Computed values

1. θ-Al2O3, nitrogen on the oxygen site (N_{O}), O site, CN = 3 (Al), d_avg = 1.83 Å, M = 0 μB (q = +3), 1 μB (q = +2): DFT-HSE06 (remark: it has rearranged away from the named sites; the same atoms are lower as another defect; a lower electronic state was found; such values missed their lab check) relaxation energy (charge +3, from the geometry of charge +2) 1.88 eV, relaxation energy (charge +2, from the geometry of charge +3) 5.20 eV
2. Si, nickel at an interstitial site complexed with indium at a substitutional site (Ni_{i}–In_{Si}), net spin moment: 1 μB for charge 0, 0 μB for charge -1, metastable defect configuration for charge -1: DFT-HSE06 (remark: such values missed their lab check) relaxation energy (charge 0, from the geometry of charge -1) 0.09 eV, Huang Rhys factor (charge 0, from the geometry of charge -1) 4.9, effective phonon energy (charge 0, along the 0/-1 configuration coordinate) 19 meV, relaxation energy (charge -1, from the geometry of charge 0) 0.09 eV, Huang Rhys factor (charge -1, from the geometry of charge 0) 4.7, effective phonon energy (charge -1, along the 0/-1 configuration coordinate) 19 meV
3. alpha-quartz SiO2, sodium at an interstitial site complexed with germanium on the silicon site (Na_{i}–Ge_{Si}), net spin moment: 1 μB for charge 0, 0 μB for charge -1, metastable defect configuration for charge -1: DD-r2SCAN (remark: one charge is never the lowest (negative U); such values missed their lab check) relaxation energy (charge 0, from the geometry of charge -1) 1.97 eV, Huang Rhys factor (charge 0, from the geometry of charge -1) 44, effective phonon energy (charge 0, along the 0/-1 configuration coordinate) 39 meV, relaxation energy (charge -1, from the geometry of charge 0) 1.96 eV, Huang Rhys factor (charge -1, from the geometry of charge 0) 50, effective phonon energy (charge -1, along the 0/-1 configuration coordinate) 34 meV
4. 4H-SiC [P63mc], B on C's site next to a vacancy of Si, on the hexagonal site of C and the quasi-cubic site of Si, net spin 1 μB at charge -2 and 0 μB at charge -3: DFT-r2SCAN (remark: the same atoms are lower as another defect; such values missed their lab check) relaxation energy (charge -2, from the geometry of charge -3) 0.27 eV, Huang Rhys factor (charge -2, from the geometry of charge -3) 3.6, effective phonon energy (charge -2, along the -2/-3 configuration coordinate) 63 meV, relaxation energy (charge -3, from the geometry of charge -2) 0.30 eV, Huang Rhys factor (charge -3, from the geometry of charge -2) 3.8, effective phonon energy (charge -3, along the -2/-3 configuration coordinate) 67 meV